{"compound": "clean Si(001)-2×1", "system": "band of the symmetric C-H stretch of CH3 bonded to Si (one mode per cell) at the reacting site after the step SiH3CH3(g) → SiH2CH3* + H* (at the two atoms of one dimer (bare Si and bare Si)), 2.4 nm² cell", "method": "rev-vdW-DF2", "remark": "the product may have lower forms", "harmonic vibrational wavenumber ν̃ [cm^-1]": 2938}